Simulation summary

DFT (r2SCAN) gives the (101) face of Mg4Rh3Au (I4/mmm) a work function φ of 4.11 eV.
DFT (r2SCAN) predicts that the (110) face of YMn2GeC (Cmcm) has a work function φ of 3.15 eV.
DFT (r2SCAN) predicts that the (001) face of Ti6In2O (C2/m) has a work function φ of 4.35 eV.
DFT (r2SCAN) predicts that the (013) surface of HfVTc (Imma) has a work function φ of 3.86 eV.
DFT (r2SCAN) predicts that the (151) face of MnPt5 (Cmmm) has a work function φ of 5.22 eV.
DFT (PBEsol) predicts that the (130) surface of Ti2NbSi (P42/n) has a work function φ of 3.81 eV.
DFT (r2SCAN) predicts that the (041) face of ScNi4Si (Cmmm) (no spin) has a work function φ of 4.26 eV.
r²SCAN+rVV10 gives the (0001) surface of TiNb3S6 (P6322) a work function φ of 3.22 eV.
DFT (r2SCAN) gives the (112) face of Ca5Ni3 (I4/mcm) (no spin) a work function φ of 2.71 eV.
DFT (r2SCAN) gives the (331) face of Ti2CrRh (Fm-3m) a work function φ of 4.01 eV.
DFT (r2SCAN) predicts that the (110) surface of GdNiSi2 (Cmcm) has a work function φ of 3.17 eV.
DFT (r2SCAN) predicts that the (130) face of beta-WB has a work function φ of 4.81 eV.
DFT (r2SCAN) gives the (11-22) surface of EuGe2-type CaSi2 (P-3m1) a work function φ of 3.44 eV.
DFT (r2SCAN) predicts that the (116) surface of MnPd5Zn2 (I4/mmm) has a work function φ of 4.52 eV.
DFT (r2SCAN) predicts that the (11-20) face of MgTi4Co5 (R-3m) has a work function φ of 4.27 eV.
DFT (r2SCAN) gives the (221) face of TiFePt2 (P4/mmm) a work function φ of 4.49 eV.
DFT (r2SCAN) gives the (10-10) face of AlTi4N3 MAX phase a work function φ of 3.48 eV.
DFT (r2SCAN) predicts that the (130) face of Ti2ZnGa3 (Cmmm) has a work function φ of 4.29 eV.
DFT (r2SCAN) gives the (120) face of Ca5Al2Bi6 (Pbam) a work function φ of 3.74 eV.
DFT (r2SCAN) gives the (102) face of Fe3Au (P4/mmm) a work function φ of 4.60 eV.
DFT (r2SCAN) gives the (22-43) face of V8Co (R-3) a work function φ of 3.71 eV.
r²SCAN+rVV10 gives the (11-20) surface of YGa2 (P6/mmm) a work function φ of 4.34 eV.
DFT (r2SCAN) predicts that the (001) face of Ti2Ge (I4/mcm) has a work function φ of 4.37 eV.
DFT (r2SCAN) predicts that the (100) face of BaCuSn2 (Cmcm) has a work function φ of 3.25 eV.
DFT (r2SCAN) predicts that the (001) face of CaGaAs (Pnma) has a work function φ of 3.94 eV.
DFT (r2SCAN) predicts that the (110) face of VWO4 (Pbcn) has a work function φ of 4.79 eV.
DFT (r2SCAN) predicts that the (001) face of La3Zn2Ge2 (Immm) has a work function φ of 2.24 eV.
DFT (r2SCAN) gives the (110) face of FeIr3 (Pm-3m) a work function φ of 4.84 eV.
DFT (r2SCAN) gives the (30-31) surface of ScNi5 (P6/mmm) a work function φ of 4.18 eV.
DFT (r2SCAN) gives the (311) face of TaCo2B2 (C2/m) a work function φ of 4.47 eV.
DFT (r2SCAN) gives the (011) face of BaAu3Sb (Cmcm) a work function φ of 3.77 eV.
r²SCAN+rVV10 gives the (100) face of NiGa2 (I4/mmm) (no spin) a work function φ of 4.72 eV.